DFT results

| compound | symmetry | system | theory | remark | result |
|---|---|---|---|---|---|
| Ba2TiTaO6 | Cmmm | F substituting for O (next to 2 Ti), 1 in 18 | GGA-PBE | - | density of states within about 0.4 eV of the Fermi level 0.250 states/eV per atom |
| rhombohedral Al1 N2 Sc1 (11-20) surface | R3m | thickness t = 9.8 Å | rSCAN | - | electron affinity 2.09 eV |
| triclinic Ba2 S3 Se1 | P1 | - | MS2 | doubtful | mean electron effective mass 0.32 m_e |
| rhombohedral Ag1 Cu1 Ni4 Sn2 | R-3m | Mn substitutional on Ni (next to 3 Ag, 1 Cu, 6 Ni and 4 Sn), x_Mn = 25% | GGA-PBE | - | density of states within about 0.4 eV of the Fermi level 0.636 states/eV per atom; spin polarisation near the Fermi level -22.06 %; net spin moment of the cell 3.753 μB; largest spin moment on one atom 3.452 μB |
| scheelite-type PbWO4 (001) surface | I41/a | thickness t = 11.6 Å | LDA | - | electron affinity 4.49 eV |
| tetragonal Ta1 Te4 (110) surface | P4/mcc | thickness t = 18.4 Å | GGA-PBEsol | - | work function 3.93 eV |
| TiSnS2Se2 | P2/m | sheet, 1 layer | PBE+D3(BJ) | - | formation energy -0.69 eV/atom |
| Li2TaNbO6 | C2 | - | GGA-PBEsol | doubtful: it includes the strain energy of another functional's geometry | formation energy -2.63 eV/atom |
| monoclinic As4 Ca1 Ni4 Sr1 (010) surface | C2/m | thickness t = 6.1 Å | WC | doubtful: it includes the strain energy of another functional's geometry | surface energy 1.28 J/m2 |
| rhombohedral S3 Se2 Zn5 (11-20) surface | R3m | thickness t = 7.7 Å | GGA-PBE | - | electron affinity 3.36 eV |
| inverse Heusler Mn2RuSi | - | neutral Mn vacancy (next to 4 Mn and 4 Si), supercell of 32 atoms | GGA-PBEsol | doubtful | density of states within about 0.4 eV of the Fermi level 0.550 states/eV per atom; spin polarisation near the Fermi level 69.42 %; net spin moment of the cell 15.2 μB; largest spin moment on one atom 2.661 μB |
| tetragonal Pb1 Sc2 Zn1 | P4/mmm | - | GGA-PBE | - | theoretical band gap 0.00 eV |
| InBi | Immm | - | revPBE+D3(BJ) | doubtful: it includes the strain energy of another functional's geometry | formation energy 0.01 eV/atom |
| zinc-blende GaBi | - | - | GGA-PBEsol | - | volume 31.7 Å³/atom |
| monoclinic As2 Ba1 Ga2 (010) surface | P21/c | thickness t = 4.9 Å | BLYP+D3 | - | ionization energy 2.91 eV |
| hexagonal Cu1 Ru3 (11-20) surface | P-6m2 | thickness t = 4.1 Å | PET-OMAD-S (machine-learned potential) | - | surface energy 3.05 J/m2 |